- the reaction BH2Br* → BH2* + Br* on Mo(111): rev-vdW-DF2 (remark: this method missed its lab check; no saddle, as the path falls straight to the products; a reactant or product has no intact minimum) barrier along the proposed path, relative to the gas-phase reactant -2.40 eV
- α-quartz SiO2 [P3221], Al on Si's site next to Mg on Si's site, charge -1, C1 symmetry, local vibrational mode: the only one, an asymmetric O-O-Si stretch, in a phonon gap: HSE06 at r2SCAN's lattice (remark: its lab check passed, but had no case like this; may lie within the host's longitudinal optical band) harmonic vibrational frequency 980 1/cm
- an isolated pair of neutral Si and Bi atoms, lowest electronic state found, relative to the separate atoms: scalar-relativistic Hartree-Fock (remark: not checked against measurements; lacks spin-orbit coupling, which matters here) interaction potential at an internuclear distance of 1.6 Å 13.49 eV, interaction potential at an internuclear distance of 1.8 Å 5.340 eV, interaction potential at an internuclear distance of 2 Å 1.691 eV, interaction potential at an internuclear distance of 2.2 Å 0.235 eV
- Pca2₁ ZrO$_{2}$ with 6.25% La on cation sites, compensated by vacancies on 1.56% of O sites, (001) film at -2% biaxial strain, one quasi-random Zr30La2O63 cell: PBEsol (remark: not checked against measurements) cell parameter a 5.179 Å, b-axis lattice parameter 4.975 Å, lattice constant c 5.189 Å
- loss of one O atom from adsorbed CF$_{2}$O to the Ir(111) surface, leaving CF$_{2}$* and O*: harmonic transition-state theory on RPBE//rev-vdW-DF2 (remark: the reactant is unbound in this method, so this means little) log10 k$_{f}$(200 °C) in s⁻¹ 5.3, log10 k$_{f}$(300 °C) in s⁻¹ 6.7, log10 k$_{f}$(400 °C) in s⁻¹ 7.7
- silicon [Fd$\bar{3}$m], in biaxial tension in (100), equal strains in the plane, free along its normal: r2SCAN (remark: on a k-mesh that may miss the band edges) calculated E$_{g}$ (ε$_{biaxial}$ = 10%) 0.00 eV, calculated E$_{g}$ (ε$_{biaxial}$ = 12%) 0.00 eV, calculated E$_{g}$ (ε$_{biaxial}$ = 14%) 0.00 eV, calculated E$_{g}$ (ε$_{biaxial}$ = 16%) 0.00 eV, calculated E$_{g}$ (ε$_{biaxial}$ = 18%) 0.00 eV, calculated E$_{g}$ (ε$_{biaxial}$ = 18.5%) 0.00 eV
- first transition state in the aqueous cleavage of the Si-C bond of Si(OH)3-CH2NH2 (a cluster model of a low-k film, as made or after a plasma) by OH⁻, 3 further explicit waters, etchant at 1 mol/L, associative path; at this point: Si-O forms: B3LYP-D4/C-PCM d(Si–C) for the bond to the leaving group 1.913 Å, magnitude of the imaginary wavenumber 202 1/cm, length of the partially formed Si-O bond 2.254 Å, ∠(incoming group···central atom–leaving group) 83 deg
- freestanding Al$_{2}$O$_{3}$ thin film with ($\bar{2}$01) surfaces and 4 cation layers derived from the bulk θ structure (C2/m), indexed on a 11.8 × 2.9 × 5.6 Å cell, bare: r2SCAN+rVV10 (remark: not checked against measurements; the film left that phase as it relaxed, and what it became depends on the search) mean cation–anion bond length in cation layer 1 (numbered from the surface, average of the two faces) 1.831 Å, mean cation–anion bond length in cation layer 2 (numbered from the surface, average of the two faces) 1.826 Å
- amorphous form of InGaZnO$_{4}$, O atom (neighbours Ga at 1.84 Å (which has 4 O), In at 2.11 Å (5 O), In at 2.14 Å (5 O)), defect-free, quenched sample 3, 1 eV broadening, energy scale calibrated to ZnO's measured peak: r2SCAN with half a core hole (remark: such values missed their lab check; a learned potential made the glass) X-ray absorption onset E$_{onset}$ at the O K edge (0.25 Mb criterion) 531.31 eV, O K-edge XAS centroid (528–548 eV) 538.90 eV, energy position of peak 1 of 2 in the O K-edge X-ray absorption near-edge structure 538.9 eV, O K-edge absorption peak energy (2nd of 2 peaks) 543.5 eV
- intermediate in the aqueous cleavage of the Si-Cl bond of Si(SiH3)3-Cl (a cluster model of silicon after a halogen's etch) by F⁻, 6 further explicit waters, etchant at 1 mol/L, associative path; at this point: adduct: B3LYP-D4/C-PCM d(Si–Cl) for the bond to the leaving group 2.611 Å, length of the new Si-F bond 1.771 Å, angle between the newly formed bond and the leaving-group bond 180 deg
- the Σ11 (113)[1-10] symmetric tilt grain boundary in fcc Ag: PBEsol (remark: the same calculation in r2SCAN missed its lab check; sensitive to the k-points) grain boundary energy per unit area 0.221 J/m2
- a-InGaZnO (In:Ga:Zn = 3:1:2), O atom (neighbours Zn at 1.98 Å (which has 4 O), In at 2.14 Å (6 O), In at 2.23 Å (6 O), In at 2.24 Å (6 O)), defect-free, quenched sample 2: r2SCAN (remark: not checked against measurements; a learned potential made the glass) initial-state O 1s core-level binding energy shift relative to the O average in the defect-free film 0.06 eV
- single Mg atom on suspended single-layer GaSe with one V_Se in the top face: RPBE on r2SCAN+rVV10 geometries (remark: not checked against measurements; leaving the opening costs more) through-plane migration barrier across the sheet from the deepest site 1.45 eV
- HfSiO4 [I41/amd], interstitial P, in the growth that favours it most, with chemical potentials relative to the elements of 0 eV for P: r2SCAN with HSE06 band edges (remark: a lower state may be missing; an unsure finite-size correction; not checked against measurements) formation energy at the VBM for charge state +5 -9.35 eV, formation energy at the VBM for charge state +4 -6.17 eV, formation energy at the VBM for charge state +3 -4.19 eV, formation energy at the VBM for charge state -5 36.13 eV, formation energy (E$_{F}$ = E$_{g}$/2) 6.68 eV
- clean (111) facet of Cu, reaction Hf(NMe2)4 → C8H23HfN4* + H* (by C-H scission; Hf(NMe2)4 = tetrakis(dimethylamido)hafnium) at a full inhibitor layer of butyl(dimethylamino)dimethylsilane (bound by SiMe2(nBu)(NMe2) → SiC8H20N* + ½ H2; 1.3 per nm²), less one molecule per cell,, 1.48 nm² cell, gas at 10 Pa: transition-state theory on rev-vdW-DF2//r2SCAN+rVV10 (remark: not checked against measurements; with estimated vibrations) Arrhenius activation energy for reaction from the adsorbed state (250 °C) 0.83 eV, common logarithm of the forward reaction rate coefficient (per second, from the adsorbed state) at 250 °C 5.1, base-10 logarithm of the reactive sticking coefficient, 250 °C -7.9
- a-InGaZnO (In:Ga:Zn = 1:3:6), O atom (bonded to 2 Ga and 1 Zn; to 2 Ga and 2 Zn without the defect; 2.68 Å from the defect) at an O vacancy (charge +2; the missing O was bonded to 1 In, 1 Ga and 1 Zn; nearest metals Ga at 2.3 Å, Zn at 2.4 Å, In at 2.5 Å, Ga at 2.7 Å and Zn at 3.2 Å): r2SCAN (remark: such values missed their lab check; a learned potential made the glass) ¹⁷O quadrupole coupling constant (C_Q) 5.27 MHz, η (EFG) 0.77